| crystal | symmetry | functional | result |
|---|---|---|---|
| monoclinic Pa2SrBa3O9 | C2, no. 5 | r²SCAN | Ba 5p orbital occupancy per atom 5.9; band center ε_5p − E_VBM of occupied Ba states -11.04 eV; Pa 6d orbital occupancy per atom 1.7; band center ε_6d − E_VBM of occupied Pa states -2.66 eV; Pa 5f orbital occupancy per atom 1.5; band center ε_5f − E_VBM of occupied Pa states -1.45 eV |
| tetragonal Mo2NbO6 | P42nm, no. 102 | r2SCAN+U shifted to the HSE06 gap | theoretical E_onset − Eg 0.27 eV; threshold energy for direct absorption of 10 per micrometer 1.48 eV; ideal solar conversion efficiency of a 0.5 micron thick PV cell without phonon-assisted absorption 23.6 % |
| tetragonal Al2RuZr | P4/mmm, no. 123 | r²SCAN | unscreened free-electron (Drude) plasma energy 5.16 eV; minimum Drude plasma frequency over polarization directions 4.71 eV; lowest volume plasmon energy Ep 18.66 eV; solar absorptance at zero transmittance 47 %; T_lum (film thickness 10 nm) 39 %; width of the energy range where the principal components of Re ε differ in sign 0.00 eV |
| MoPt12In3 | P4/mmm | r²SCAN | Mo 4d orbital occupancy per atom 5.0; occupied Mo 4d band center relative to the Fermi level -3.60 eV; Pt 5d orbital occupancy per atom 9.0; occupied Pt 5d band center relative to the Fermi level -3.40 eV; In 5s orbital occupancy per atom 1.2; occupied In 5s band center relative to the Fermi level -6.48 eV |
| orthorhombic In3RhMgBa | Pmma, no. 51 | r²SCAN | modulus of rigidity 21.5 GPa; modulus of elasticity 55.9 GPa; Poisson ratio 0.30; mass density 6.70 g/cm³; B 44.6 GPa; universal elastic anisotropy index 3.1 |
| orthorhombic Sn6PtSr2 | Amm2, no. 38 | r²SCAN | real part of the dielectric function at 633 nm -2.4; imaginary relative permittivity (2nk) at 633 nm 16 |
| CsRb2TlBr4 | P2/m | HSE06 | theoretical Eg 4.69 eV |
| monoclinic Zn11CaSi | C2/m, no. 12 | r²SCAN | real part of the dielectric function at 633 nm -21; imaginary relative permittivity (2nk) at 633 nm 38 |